Crystal, Space group, System, measured, Method, Remark, Result
trigonal PdPt5, "P-3m1, trigonal", -, -, "a learned potential, on slabs that it relaxed and DFT didn't", -, "mean surface energy of the equilibrium shape, from slabs that a learned potential relaxed and DFT didn't 2.20 J/m²; share of the equilibrium shape on its main form of face, from slabs that a learned potential relaxed and DFT didn't 46 %; flatness of the equilibrium shape, from slabs that a learned potential relaxed and DFT didn't 1.04; elongation of the equilibrium shape, from slabs that a learned potential relaxed and DFT didn't 1; sphericity of the equilibrium shape, from slabs that a learned potential relaxed and DFT didn't 0.92"
trigonal V2Tc2CoSi, "P-3m1, trigonal", -, -, r2SCAN, -, net magnetic moment 0.17 μB/atom
MnFe5Al4, Pmmm, -, -, r2SCAN, -, volume 12.8 Å³/atom
cubic Laves phase YCo2, "Fd-3m, cubic", -, -, r2SCAN, -, formation energy -0.08 eV/atom
tetragonal Mg15BeSn16P32, "P-4, tetragonal", -, -, r2SCANh, -, volume 24.5 Å³/atom
rhombohedral Eu3Ni7B2, "R-3m, rhombohedral", -, -, r2SCAN, -, largest atomic moment 6.78 μB; magnetisation 1.48 T; size of the spin polarisation at Fermi level 50 %; lead of parallel spins over the best other order 8 meV per magnetic atom
monoclinic lithium trivanadate (LiV3O8), "P21/m, monoclinic", -, -, r2SCAN, -, density 3.54 g/cm³; energy above competing phases -12 meV/atom; cohesive energy 5.68 eV/atom
tetragonal InZrTe, "P4/nmm, tetragonal", -, -, r2SCAN+rVV10, -, shear modulus 51 GPa; Young's modulus 129 GPa
tetragonal Bi2PdO4, "P4/ncc, tetragonal", -, "density = 8.93 g/cm³ (tetragonal, Bi2CuO4 type, X-ray density, X-ray diffraction)", r2SCANh, -, calculated least direct gap 1.66 eV; density 8.81 g/cm³; energy above competing phases -20 meV/atom
TaInAl2, I4/mmm, -, -, r2SCAN, -, net magnetic moment 0.00 μB/atom
triclinic PbLa3Mo6O24, "P1, triclinic", -, -, r2SCANh, -, calculated band gap 1.98 eV
TiPt5Al, P4/mmm, -, -, r2SCAN, -, density 16.03 g/cm³; energy above competing phases 18 meV/atom; cohesive energy 6.12 eV/atom; states at Fermi level 0.33 per eV per atom
HfZr2TiFe6Al2, P3m1, -, -, r2SCAN, -, shear modulus 84 GPa; Young's modulus 208 GPa
cubic Fe3Zn, "Fm-3m, cubic", "(100)-oriented surface, slab: large", -, RPBE, -, adsorption energy of H by RPBE -0.38 eV; adsorption energy of N by RPBE -0.22 eV; adsorption energy of H less that of N by RPBE -0.17 eV
CaLa4CeNb6O24, P-1, -, -, r2SCAN, -, net magnetic moment 0.00 μB/atom
tetragonal Mn2Al2Si, "P4/nmm, tetragonal", (113)-oriented surface, -, r2SCAN, -, surface energy 1.60 J/m2
Ti4Al3Si, P4/mmm, -, -, r2SCAN, -, density 4.00 g/cm³; energy above competing phases 100 meV/atom; cohesive energy 4.74 eV/atom; states at Fermi level 0.58 per eV per atom
tetragonal SrBe2N2, "I4/mcm, tetragonal", -, -, HSE06, -, calculated least direct gap 3.18 eV
orthorhombic B2AsP, "Pmc21, orthorhombic", -, -, r2SCAN, -, density 4.19 g/cm³; energy above competing phases 37 meV/atom; cohesive energy 4.92 eV/atom
trigonal ScHfCuAl3, "P-3m1, trigonal", -, -, r2SCAN, -, volume 16.7 Å³/atom
tetragonal Li2AgAlAs2, "P42/nnm, tetragonal", -, -, r2SCAN+rVV10, -, formation energy -0.41 eV/atom
monoclinic Ni11Pd6Au4, "C2/m, monoclinic", -, -, r2SCAN, the magnetic order is undecided, largest atomic moment 0.91 μB; magnetisation 0.41 T; size of the spin polarisation at Fermi level 67 %; lead of parallel spins over the best other order 3 meV per magnetic atom
cubic CuSc5S8, "F-43m, cubic", -, -, r2SCAN, -, shear modulus 28 GPa; Young's modulus 75 GPa
orthorhombic Co2SiB2, "Cmmm, orthorhombic", -, -, r2SCAN, -, shear modulus 79 GPa; Young's modulus 217 GPa
monoclinic Zn21S20, "Cm, monoclinic", neutral V_Zn, -, r2SCAN, -, change of the net moment by a vacancy 0.00 μB
tetragonal TiSiAs, "P4/nmm, tetragonal", -, -, PBEsol, -, bulk modulus 139 GPa
triclinic NaTlS3, "P-1, triclinic", -, -, r2SCAN+rVV10, -, formation energy -0.53 eV/atom
monoclinic Y4MnS7, "Cm, monoclinic", (31-1)-oriented surface, -, the study of adsorption in HSE06 (starting from r2SCAN's structures), on one of two sides that nearly tie, adsorption energy of H by HSE06 1.18 eV
orthorhombic TbCo2P, "Pnma, orthorhombic", "(010)-oriented surface, NSP calculation", -, r2SCAN, -, surface energy 1.39 J/m2
scheelite-type SrZnF4, -, -, -, r2SCAN, -, shear modulus 20 GPa; Young's modulus 55 GPa
tetragonal Ni2IrPt, "P4/mmm, tetragonal", (101)-oriented surface, -, r2SCAN, -, surface energy 2.36 J/m2
KScZr2O2N2, R-3m, -, -, r2SCAN, -, volume 12.9 Å³/atom